r2SCAN predicts that LaNiH3 in Cmcm has a density ρ of 5.96 g cm⁻³, an E_hull (compound itself excluded from the hull) of 55 meV atom⁻¹, a cohesive energy E_c of 3.62 eV per atom and a density of states at the Fermi energy of 0.15 per eV per atom. r²SCAN, static, by perturbation theory predicts that α-quartz GeO2 in P3121 has a powder-averaged static SHG coefficient of 1.12 pm/V and a static SHG d_max (parallel polarizations) of 1.63 pm/V. Measurements on LaSe (Fm-3m) find a superconducting temperature of 1.02 K (NaCl type). isotropic Eliashberg theory in PBEsol gives rock-salt LaSe in Fm-3m, no. 225 a superconducting transition temperature from isotropic Eliashberg theory of 0.0 K. r2SCAN predicts that Au2LaSi2 in I4/mmm, no. 139 has a density ρ of 9.98 g cm⁻³, an E_hull (compound itself excluded from the hull) of -34 meV atom⁻¹, a cohesive energy E_c of 4.72 eV per atom and a density of states at the Fermi energy of 0.26 per eV per atom. r²SCAN, for the best-conducting or the mean polarisation gives CuThSi in P6_3/mmc, no. 194 (remark: above a zero of ε1 at 0.65 eV that is too damped to count) a ħω_p of the lowest plasmon (most conductive polarisation or polarisation average) of 14.78 eV. Experiment gives LaSi (Pnma) a formation enthalpy of -130 kJ/mol (298 K). r2SCAN predicts that FeB-type LaSi has a formation energy from the elements of -0.8 eV per atom. r²SCAN+rVV10 gives Al2Zn10Y in Immm, no. 71 a volume of 15 Å³/atom. the Wannier-Mott model (on r²SCAN's masses and permittivity) predicts that SnSrS2 in R-3m, no. 166 has an effective Bohr radius of the Mott-Wannier exciton of 23.2 Å and a Wannier–Mott exciton Rydberg energy Ry* of 0.043 eV. r2SCAN gives A15 PbZr3 a largest atom-resolved magnetic moment of 0.18 Bohr magnetons, a magnetization of 0.13 T, an absolute value of the spin polarization at E_F of 25 % and an E(lowest non-FM order) − E(FM) of 11 meV per magnetic atom. r²SCAN+rVV10 predicts that TlIBr in I-4m2, no. 119 has a volume of 40 Å³/atom. a learned potential, at 300 K with vibrations, on a structure that the potential relaxed and DFT didn't predicts that AuNaK6Se3 in P6_3mc, no. 186 has a V(300 K) from an ML potential including phonons of 32.65 Å³/atom. HSE06 gives HgCd2S3 in P3m1 a calculated E_g (direct) of 1.45 eV. r2SCAN predicts that Mo2ZnLi2N4 in P31m, no. 157 has a volume of 10 Å³/atom. r²SCAN+rVV10 with independent particles and r²SCAN+rVV10's gap, at 1550 nm predicts that YScCl3 in C2/m (gap: own, wavelength: 1550, thickness: 500) has a refractive index n at 1550 nm (below the direct band gap) of 3.27 and a birefringence Δn at 1550 nm for a photon energy below the direct gap of 0.295. r2SCAN gives CsCl-type AuSc a majority-minus-minority spin polarisation of the current of 0.0 %, a lowest plasma frequency ω_p along any direction of 5.90 eV, a plasma frequency maximized over polarization directions of 5.90 eV, a ρλ of 9.7 10⁻¹⁶ Ω m², a (ρλ)_min (best transport axis) of 9.7 10⁻¹⁶ Ω m² and a ρλ along the worst axis of 9.7 10⁻¹⁶ Ω m². r²SCAN+D4 predicts that stibioclaudetite (SbAsO3) in P2_1/c, no. 14 (remark: without LO-TO splitting) has a highest Γ-point phonon frequency of 810 cm-1.